Calculations on a Zn atom (bonded to 3 O and 1 H; to 4 O without the defect; 1.94 Å from the defect) at an O vacancy holding two H (charge +2; as one H on metal and a hydroxyl; the missing O was bonded to 1 In and 3 Zn; nearest metals Zn at 1.9 Å, Zn at 2.0 Å, In at 2.2 Å, Zn at 2.2 Å and Zn at 2.8 Å) in non-crystalline In-Zn oxide of metal composition In:Zn = 1:2 with HSE06 on r2SCAN geometries (remark: such values missed their lab check; a learned potential made the glass) yield a C_Q(⁶⁷Zn) of 37.2 MHz.